Formula  Space group  Theory  Polycrystalline P-wave velocity VP [km/s]  Polycrystalline shear wave velocity vs [km/s]  Debye characteristic temperature from elastic data [K]  experiment
Al₄GeO₈  No. 115  r²SCAN, from the elastic constants  9.45  5.53  870  -
TaC (tantalum(IV) carbide)  No. 194  r²SCAN, from the elastic constants  6.63  3.92  580  TaC (Fm-3m): Debye temperature = 573 K (from elastic constants, per gram-atom basis, average or preferred value)